Calculated properties

methylated amorphous SiO₂ as a model for SiOCH, with 2.8 Si–CH₃ nm⁻² and 1.4 OH nm⁻², reaction O-H* + Ru(dmpd)2 → O-Ru(dmpd)* + Hdmpd (Ru(dmpd)2 = bis(2,4-dimethylpentadienyl)ruthenium) at a full inhibitor layer of bis(dimethylamino)dimethylsilane (bound by SiMe2(NMe2)2 + H* → SiC4H12N* + C2H7N; 0.7 per nm²), 1.45 nm² cell by r²SCAN+rVV10 (remark: not checked against measurements; a higher saddle may lie on the way; from a constrained structure, not a true saddle; one patch of a glass that a learned potential made; the slab may have a lower form; the true top may be higher) -> transition-state level, with the zero of energy at the separated reactants 2.14 eV, surface reaction barrier starting from the adsorbed state 2.87 eV, E_TS(inhibited) − E_TS(uninhibited), each at its best site 1.71 eV
amorphous Si3N4 with 4.3 NH2 and 4.3 NH per nm², reaction [C4H7O2]* + Mo(CO)6 → [C4H7O2]Mo(CO)5* + CO at a full inhibitor layer of butanoic acid (bound by nPrCOOH + NH2* → C4H7O2* + NH3; 4.3 per nm²), less one molecule per cell,, 1.16 nm² cell by r²SCAN+rVV10 (remark: not checked against measurements; its edge-sharing tetrahedra may be unusually reactive; one patch of a glass that a learned potential made; the slab has a lower form) -> transition-state level, with the zero of energy at the separated reactants 0.77 eV, surface reaction barrier starting from the adsorbed state 1.42 eV, energy of the adsorbed products relative to the separated reactants 0.36 eV, reaction energy from the separated reactants to the separated products 0.48 eV
clean Ru(0001), reaction [C4H9S]* + Hf(NO3)4 → NO3* + [C4H9S]Hf(NO3)3 at a full inhibitor layer of butanethiol (bound by BuSH → C4H9S* + ½ H2; 5.7 per nm²), 1.57 nm² cell by optB88-vdW//r²SCAN+rVV10 (remark: not checked against measurements; from a constrained structure, not a true saddle) -> transition-state level, with the zero of energy at the separated reactants 3.10 eV
amorphous HfO2 with 6.7 OH per nm², reaction [C6H6N]* + Hf(MeCp)2Me2 → Me* + [C6H6N]Hf(MeCp)2Me (Hf(MeCp)2Me2 = dimethylbis(methylcyclopentadienyl)hafnium) at a full inhibitor layer of aniline (bound by aniline + OH* → C6H6N* + H2O; 4.2 per nm²), 1.19 nm² cell by ωB97M-V//r²SCAN+rVV10 (remark: not checked against measurements; a higher saddle may lie on the way; from a constrained structure, not a true saddle; one patch of a glass that a learned potential made) -> transition-state level, with the zero of energy at the separated reactants 1.23 eV
amorphous Al2O3 with 7.2 OH per nm², reaction SiH3(nBu) → SiH2(nBu)* + H* (SiH3(nBu) = butylsilane), 1.11 nm² cell by ωB97M-V//r²SCAN+rVV10 (remark: r2SCAN+rVV10 missed its lab check on barriers; one patch of a glass that a learned potential made; the slab has a lower form) -> transition-state level, with the zero of energy at the separated reactants 0.08 eV
bare W(110), reaction Hf(NMe2)4 → C8H23HfN4* + H* (by C-H scission; Hf(NMe2)4 = tetrakis(dimethylamido)hafnium) at a full inhibitor layer of butylphosphonic acid (bound by BuPO3H2 → PC4H10O3* + ½ H2; 5.4 per nm²), 1.48 nm² cell by r²SCAN+rVV10 (remark: not checked against measurements; a structure isn't fully relaxed; from a constrained structure, not a true saddle) -> transition-state level, with the zero of energy at the separated reactants 7.52 eV, surface reaction barrier starting from the adsorbed state 8.22 eV, E_TS(inhibited) − E_TS(uninhibited), each at its best site 11.14 eV